compound	system	method	remark	result
hydroxylated (0001) surface of wurtzite ZnO with 5.6 bridging OH groups per nm²	reaction MoCl5 → MoCl3* + Cl* + Cl* (in which further bonds part too), 1.08 nm² cell, gas at 10 Pa	transition-state theory on rev-vdW-DF2//r2SCAN+rVV10	this method missed its lab check on sticking probabilities; a lower path may exist; other bonds change too; the polar slab has an unscreened field	log10 of the reverse rate constant in s⁻¹ (250 °C) -1.1; log10 of the reaction probability per collision (250 °C) 0.0
W (110), bare	reaction [C4H10O3Si]H* + HfCp(NMe2)3 → [C4H10O3Si]Hf(C5H5)(NMe2)2* + HNMe2 (HfCp(NMe2)3 = (cyclopentadienyl)tris(dimethylamido)hafnium) at a full inhibitor layer of butyltrihydroxysilane (bound by Si(nBu)(OH)3 → SiC4H11O3* + ½ H2; 5.4 per nm²), less one molecule per cell,, 1.48 nm² cell, gas at 10 Pa	transition-state theory on optB88-vdW//r2SCAN+rVV10	not checked against measurements; a product has no bond to the surface, and might desorb; an unconfirmed saddle; the reference layer relaxed to a lower form; with estimated vibrations	log10 of the reverse rate constant in s⁻¹ (250 °C) 7.2
amorphous HfO₂ with 6.7×10¹⁴ OH/cm²	reaction O-H* + Hf(OiPr)4 → O-Hf(OiPr)3* + iPrOH (Hf(OiPr)4 = tetraisopropoxohafnium) at a full inhibitor layer of bis(dimethylamino)dimethylsilane (bound by SiMe2(NMe2)2 + H* → SiC4H12N* + C2H7N; 1.7 per nm²), less one molecule per cell,, 1.19 nm² cell, gas at 10 Pa	transition-state theory on optB88-vdW//r2SCAN+rVV10	not checked against measurements; one patch of a glass that a learned potential made; with estimated vibrations	log10 of the reverse rate constant in s⁻¹ (250 °C) 8.0; Arrhenius activation energy of desorption of the gaseous product (250 °C) 0.73 eV; log10 of the rate constant of desorption of the gaseous product in s⁻¹ (250 °C) 10.3; log10 of the reaction probability per collision (250 °C) 0.0
amorphous MoO3 with 4.1 OH per nm² (a model of molybdenum's native oxide), carrying the product of Ru(chd)(CO)3 → Ru(chd)(CO)2* + CO	reaction Ru(chd)(CO)2* + H2 → RuH(chd)(CO)2* + H* (with that H on an atom that held the fragment), 1.46 nm² cell, gas at 10 Pa	transition-state theory on HSE06-D3(BJ)//r2SCAN+rVV10	not checked against measurements; a spin crossing wasn't calculated; one patch of a glass that a learned potential made; the precursor's own reaction is doubtful	log10 of the reverse rate constant in s⁻¹ (250 °C) 0.7
Cu (111), bare	reaction HfCp(NMe2)3 → C11H22HfN3* + H* (by C-H scission; HfCp(NMe2)3 = (cyclopentadienyl)tris(dimethylamido)hafnium) at a full inhibitor layer of butanoic acid (bound by nPrCOOH → C4H7O2* + ½ H2; 6.1 per nm²), less one molecule per cell,, 1.48 nm² cell, gas at 10 Pa	transition-state theory on r2SCAN+rVV10	not checked against measurements; a higher saddle may lie on the way; a product has no bond to the surface, and might desorb; an unconfirmed saddle; the inhibitors move aside, over an unknown barrier; with estimated vibrations	log10 of the reverse rate constant in s⁻¹ (250 °C) -0.3
θ-TaN(0001), with a full layer of NH in the places of the next N	reaction Mo(CO)6 → Mo(CO)5* + CO, 0.89 nm² cell, gas at 10 Pa	transition-state theory on optB88-vdW//r2SCAN+rVV10	r2SCAN+rVV10 missed its lab check on sticking probabilities; a product has no bond to the surface, and might desorb; a structure isn't fully relaxed; its electronic state is in doubt	log10 of the reverse rate constant in s⁻¹ (250 °C) 8.1
wurtzite CoO(0001) with 5.7 bridging OH per nm² (a model of native cobalt oxide)	reaction [C2H5O]* + Hf(NMe2)4 → NMe2* + [C2H5O]Hf(NMe2)3 (Hf(NMe2)4 = tetrakis(dimethylamido)hafnium) at a full inhibitor layer of ethanol (bound by EtOH + OH* → C2H5O* + H2O; 5.7 per nm²), 1.40 nm² cell, gas at 10 Pa	transition-state theory on rev-vdW-DF2//r2SCAN+rVV10	not checked against measurements; an unconfirmed saddle; other bonds change too; this method nearly closes the oxide's gap; with estimated vibrations	log10 of the reverse rate constant in s⁻¹ (250 °C) -7.6
clean (100) surface of TiN	reaction MoCl5 → MoCl4* + Cl* at a full inhibitor layer of hexanethiol (bound by HexSH → C6H13S* + ½ H2; 5.6 per nm²), less one molecule per cell,, 1.78 nm² cell, gas at 10 Pa	transition-state theory on optB88-vdW//r2SCAN+rVV10	not checked against measurements; from a constrained structure, not a true saddle; other bonds change too; the inhibitors move aside, over an unknown barrier; the top may be a constrained point on the way into the layer; with estimated vibrations	log10 of the reverse rate constant in s⁻¹ (400 °C) -7.2
non-crystalline RuO₂ skin on Ru(0001) carrying 3.8 OH groups per nm² (native oxide of ruthenium, modelled)	reaction O-H* + HfCp2Cl2 → O-Hf(C5H5)2Cl* + HCl (HfCp2Cl2 = dichlorobis(cyclopentadienyl)hafnium), 1.57 nm² cell, gas at 10 Pa	transition-state theory on r2SCAN+rVV10	this method missed its lab check on sticking probabilities; a lower path may exist; one patch of a glass that a learned potential made	log10 of the reverse rate constant in s⁻¹ (250 °C) 10.0; log10 of the reaction probability per collision (250 °C) 0.0
Mo (110), bare	reaction [O]* + Mo(cht)(CO)3 → [O]Mo(cht)(CO)2* + CO (Mo(cht)(CO)3 = tricarbonyl(cycloheptatriene)molybdenum) at a full inhibitor layer of acetic acid (bound by AcOH → C2H3O* + O* + ½ H2; 3.9 per nm²), 1.54 nm² cell, gas at 10 Pa	transition-state theory on rev-vdW-DF2//r2SCAN+rVV10	not checked against measurements; a spectator ligand has slipped on or left its metal; from a constrained structure, not a true saddle; with estimated vibrations	log10 of the reverse rate constant in s⁻¹ (250 °C) 8.8
bare a-Al₂O₃	reaction [C6H5N]H* + Ru(EtCp)2 → [C6H5N]Ru(EtCp)* + EtCpH (Ru(EtCp)2 = bis(ethylcyclopentadienyl)ruthenium) at a full inhibitor layer of aniline (bound by aniline → C6H6N* + H*; 2.7 per nm²), less one molecule per cell,, 1.11 nm² cell, gas at 10 Pa	transition-state theory on ωB97M-V//r2SCAN+rVV10	not checked against measurements; one patch of a glass that a learned potential made; with estimated vibrations	log10 of the reverse rate constant in s⁻¹ (250 °C) -0.2; Arrhenius activation energy of desorption of the gaseous product (250 °C) 0.61 eV; log10 of the rate constant of desorption of the gaseous product in s⁻¹ (250 °C) 12.1; log10 of the reaction probability per collision (250 °C) -31.3
hydroxylated monoclinic ZrO2(-111), with 4.5 bridging OH per nm², carrying the product of Ru(C6H6)(chd) → Ru(C6H6)* + chd	reaction Ru(C6H6)* + H2 → RuH(C6H6·H)*, 1.33 nm² cell, gas at 10 Pa	transition-state theory on rev-vdW-DF2//r2SCAN+rVV10	not checked against measurements; a lower path may exist; the path runs on past a lower product; with estimated vibrations	log10 of the reverse rate constant in s⁻¹ (250 °C) 10.8
Si₀.₅Ge₀.₅(100)-2×1 surface with one hydrogen atom bonded to each end of every dimer	reaction Si-H* + MoF6 → Si-F* + MoHF5, 1.22 nm² cell, gas at 10 Pa	transition-state theory on r2SCAN+rVV10	this method missed its lab check on sticking probabilities; one random arrangement of the alloy; the path was followed in a higher electronic state	log10 of the reverse rate constant in s⁻¹ (250 °C) 7.6; log10 of the reaction probability per collision (250 °C) -7.4
bare Ru(0001)	reaction C4H7O2* + H2O → nPrCOOH + OH* at a full inhibitor layer of butanoic acid (bound by nPrCOOH → C4H7O2* + ½ H2; 6.3 per nm²), 1.57 nm² cell, gas at 10 Pa	transition-state theory on optB88-vdW//r2SCAN+rVV10	r2SCAN+rVV10 missed its lab check on layers' densities and losses; the saddle may be that of another motion	log10 of the reverse rate constant in s⁻¹ (250 °C) 12.5; log10 of the reaction probability per collision (250 °C) -11.6
amorphous Si3N4 with 4.3 NH2 and 4.3 NH per nm²	reaction N-H* + HfCl4 → N-HfCl3* + HCl at a full inhibitor layer of (3-aminopropyl)triethoxysilane (bound by APTES → SiC9H22NO3* + H*; 1.7 per nm²), 1.16 nm² cell, gas at 10 Pa	transition-state theory on ωB97M-V//r2SCAN+rVV10	not checked against measurements; its edge-sharing tetrahedra may be unusually reactive; one patch of a glass that a learned potential made; other bonds change too; the reference layer relaxed to a lower form; the slab has a lower form; with estimated vibrations	log10 of the reverse rate constant in s⁻¹ (250 °C) 9.8; Arrhenius activation energy of desorption of the gaseous product (250 °C) 0.69 eV; log10 of the rate constant of desorption of the gaseous product in s⁻¹ (250 °C) 9.1
H-terminated Ge(100)-(2×1), one H per surface dimer atom	reaction Ge-H* + MoF6 → Ge-F* + MoHF5, 1.28 nm² cell, gas at 10 Pa	transition-state theory on r2SCAN+rVV10	this method missed its lab check on sticking probabilities; a higher saddle may lie on the way; the path was followed in a higher electronic state	log10 of the reverse rate constant in s⁻¹ (250 °C) 10.6; log10 of the reaction probability per collision (250 °C) -8.1
hydroxylated (0001) surface of hexagonal La₂O₃ with 10.0 OH groups per nm²	reaction MoCl5 → MoCl4* + Cl*, 1.20 nm² cell, gas at 10 Pa	transition-state theory on ωB97M-V//r2SCAN+rVV10	r2SCAN+rVV10 missed its lab check on sticking probabilities; a higher saddle may lie on the way; a lower path may exist; other bonds change too; the slab has a lower form; the surface has many forms, and lower ones may exist	log10 of the reverse rate constant in s⁻¹ (250 °C) 9.0
bare Si-Co-Si-terminated CoSi₂(111) surface	reaction [C4H9S]* + MoCl5 → Cl* + [C4H9S]MoCl4 at a full inhibitor layer of butanethiol (bound by BuSH → C4H9S* + H*; 3.6 per nm²), 1.10 nm² cell, gas at 10 Pa	transition-state theory on r2SCAN+rVV10	not checked against measurements; each molecule is taken to wait as the bound ion; other bonds change too; with estimated vibrations	log10 of the reverse rate constant in s⁻¹ (400 °C) 2.9; Arrhenius activation energy of desorption of the gaseous product (400 °C) 1.60 eV; log10 of the prefactor of desorption of the gaseous product in s⁻¹ (400 °C) 20.7; log10 of the rate constant of desorption of the gaseous product in s⁻¹ (400 °C) 8.7